Simulation summary

CaYCuSi3 (Fmmm) was studied in r2SCAN meta-GGA, where its average net Bader charge per Ca atom equals 1.38 e, its average net Bader charge per Y atom equals 1.69 e, its average net Bader charge per Cu atom equals -0.75 e and its average net Bader charge per Si atom equals -0.77 e.
Within r2SCAN meta-GGA, Mg3Ni4Ge4 (magnesium nickel germanide) (Immm) is found to have an imaginary part of the interband dielectric function at 0.5 eV of 37, an imaginary part of the interband dielectric function at 0.75 eV of 39, an imaginary part of the interband dielectric function at 1 eV of 29, an imaginary part of the interband dielectric function at 1.25 eV of 21, an imaginary part of the interband dielectric function at 1.5 eV of 20 and an imaginary part of the interband dielectric function at 2 eV of 18.
Hf4IrCu intermetallic (P4/mmm) was studied in r2SCAN meta-GGA, where its N(E_F) equals 0.47 per eV per atom.
filled skutterudite CeRu4P12 was studied in r2SCAN meta-GGA, where its C11 equals 332 GPa, its C12 equals 95.3 GPa and its C44 equals 120 GPa.
Within r2SCAN meta-GGA, La2Ni6ZnGe (C2/m) is found to have a ρλ along the worst axis of 29.6 ×10⁻¹⁶ Ω m².
Within r2SCAN meta-GGA, Rb2K3NaF6 (rubidium potassium sodium fluoride) (C2/m) is found to have a formation energy from the elements of -2.87 eV/atom.
Hf2Mn3Ge (hafnium manganese germanide) (R-3m) was studied in r2SCAN meta-GGA, where its N(E_F) equals 0.72 per eV per atom.
Within r2SCAN meta-GGA, Ag5In intermetallic (C2/m) is found to have a Re ε_r at 633 nm wavelength of -16 and an imaginary part of the relative permittivity at 633 nm of 5.5.
Within r2SCAN meta-GGA, TaCoNi2 intermetallic (I4/mmm) is found to have an abs(m_spin) on Co (SOC) of 1.27 μ_B.
LiYb2OsO6 (P21/c) was studied in r2SCAN meta-GGA, where its Li-site V_zz equals 0.059 ×10²¹ V/m², its η_Q(Li) equals 0.83, its magnitude of the Li quadrupole coupling constant equals 0.057 MHz and its frequency of the uppermost Li NQR line equals 0.032 MHz.
Within r²SCAN+rVV10, Ag3MnSe4 (I-42m) is found to have a formation energy from the elements of -0.17 eV/atom.
Tm2Te5 (Cmcm) was studied in r²SCAN+rVV10, where its unscreened Drude plasma energy equals 5.72 eV, its lowest of the three principal unscreened plasma energies equals 0.14 eV, its lowest plasmon energy equals 2.33 eV, its width of the transparent region above the plasmon frequency equals 0.00 eV, its localized surface plasmon resonance quality factor −ε_1/ε_2 at 633 nm equals 0.07 and its solar energy absorption of an opaque layer equals 45 %.
Within r²SCAN+U, Ce2SiO4Se (Pbcm) is found to have an average net Bader charge per Ce atom of 2.13 e, an average net Bader charge per Si atom of 3.30 e, an average net Bader charge per O atom of -1.57 e and an average net Bader charge per Se atom of -1.25 e.
V4Mo2Al3C3 (vanadium molybdenum aluminum carbide) (C2/c) was studied in r2SCAN meta-GGA, where its ρλ along the worst axis equals 28.0 ×10⁻¹⁶ Ω m².
Within r2SCAN meta-GGA, AgAu2Zn3 intermetallic (Cmmm) is found to have a bulk modulus B of 123 GPa.
Within r2SCAN meta-GGA, Sr2Cu4GaGe3 (strontium copper gallium germanide) (P-4m2) is found to have a nearest-neighbour bond length d(Cu–Ge) of 2.47 Å, a nearest-neighbour bond length d(Cu–Ga) of 2.50 Å and a nearest-neighbour bond length d(Sr–Ge) of 3.24 Å.
Within r2SCAN meta-GGA, TaNbMoMn intermetallic (F-43m) is found to have a Bader volume averaged over Ta sites of 15.7 Å³, a Bader volume averaged over Nb sites of 14.5 Å³, a Bader volume averaged over Mo sites of 17.9 Å³ and a Bader volume averaged over Mn sites of 14.2 Å³.
Within r2SCAN meta-GGA, Zr3AsN (Cmcm) is found to have a Re ε_r at 633 nm wavelength of -1.5 and an imaginary part of the relative permittivity at 633 nm of 21.
Within r2SCAN meta-GGA, Rb2CeW3O12 (rubidium cerium tungsten oxide) (R-3m) is found to have a cell volume per atom of 16.4 Å^3/atom.
C4H3N3 (Pc) was studied in HSE06 hybrid DFT, where its calculated bandgap energy equals 5.41 eV.
Within r²SCAN+rVV10, GdIrI6 (gadolinium iridium iodide) (C2) is found to have a formation energy from the elements of -0.83 eV/atom.
Na4Cd3MoO8 (sodium cadmium molybdenum oxide) (R-3m) was studied in r2SCAN meta-GGA, where its formation energy from the elements equals -1.68 eV/atom.
NiRhAs (nickel rhodium arsenide) (Pnma) was studied in r2SCAN meta-GGA, where its imaginary part of the interband dielectric function at 0.5 eV equals 35, its imaginary part of the interband dielectric function at 0.75 eV equals 29, its imaginary part of the interband dielectric function at 1 eV equals 35, its imaginary part of the interband dielectric function at 1.25 eV equals 27, its imaginary part of the interband dielectric function at 1.5 eV equals 27 and its imaginary part of the interband dielectric function at 2 eV equals 20.
Ca3In2P4 (calcium indium phosphide) (Pnnm) was studied in r²SCAN shifted to the HSE06 gap, where its real part of the refractive index for E ∥ a at 589 nm equals 3.22, its refractive index along the b axis at 589 nm equals 3.45 and its n (E ∥ c, λ = 589 nm) equals 3.34.
K2Tl3InCl6 (potassium thallium indium chloride) (C2/m) was studied in r²SCAN+rVV10, where its energy separation between the two highest valence bands equals 1.17 eV.
Ca2RuPtSn4 intermetallic (Amm2) was studied in r2SCAN meta-GGA, where its N(E_F) equals 0.36 per eV per atom.
Mg4NiCu2 (R-3m) was studied in r2SCAN meta-GGA, where its nickel 3d density of states at the Fermi energy per eV per nickel atom equals 0.41 and its copper 3d density of states at the Fermi energy per eV per copper atom equals 0.047.
Within r²SCAN+rVV10, CaEu2AsBr3 (P4/mmm) is found to have an optical reflectivity R at 450 nm of 18 %, an optical reflectivity R at 550 nm of 19 %, an optical reflectivity R at 633 nm of 19 % and an optical reflectivity R at 650 nm of 19 %.
La4CuIn intermetallic (C2/c) was studied in r2SCAN meta-GGA, where its Cu-site V_zz equals 6.19 ×10²¹ V/m², its η_Q(Cu) equals 0.72, its magnitude of the Cu quadrupole coupling constant equals 32.9 MHz, its frequency of the uppermost Cu NQR line equals 17.8 MHz, its In-site V_zz equals -5.04 ×10²¹ V/m² and its η_Q(In) equals 0.52.
Within r2SCAN meta-GGA, Ti5NbRu6 intermetallic (Immm) is found to have a Re ε_r at 633 nm wavelength of 25 and an imaginary part of the relative permittivity at 633 nm of 34.
Within r²SCAN+rVV10, K3Ce3CrS8 (potassium cerium chromium sulfide) (R-3m) is found to have an on-site magnetic moment m_Ce of 0.72 μ_B and an on-site magnetic moment m_Cr of 2.87 μ_B.
Fr2TlNbO4 (I-4) was studied in HSE06 hybrid DFT, where its calculated bandgap energy equals 3.49 eV.